{"compound": "reaction Mo((CH3)3CN)2Cl2(g) + 2/3 BH3(g) → Mo(s) + 2 CH3C(CH2)CH3(g) + 2/3 BCl3(g) + 2 H2(g) + N2(g)", "method": "RPBE//rev-vdW-DF2", "remark": "this method missed its lab check, putting depositions too far uphill", "reaction energy (electronic) [eV]": 0.70, "reaction free energy at 200 °C with each gas at 1 bar [eV]": -2.47, "reaction free energy at 300 °C with each gas at 1 bar [eV]": -3.03, "reaction free energy at 400 °C with each gas at 1 bar [eV]": -3.60}
{"compound": "reaction Ru(C6H6)(chd)(g) + 24 N2O(g) → Ru(s) + 12 CO2(g) + 7 H2(g) + 24 N2(g)", "system": "chd: 1,3-cyclohexadiene", "method": "r2SCAN+rVV10//rev-vdW-DF2", "remark": "this method missed its lab check, putting depositions too far uphill", "reaction energy (electronic) [eV]": -57.06, "reaction free energy at 200 °C with each gas at 1 bar [eV]": -71.49, "reaction free energy at 300 °C with each gas at 1 bar [eV]": -74.03, "reaction free energy at 400 °C with each gas at 1 bar [eV]": -76.62}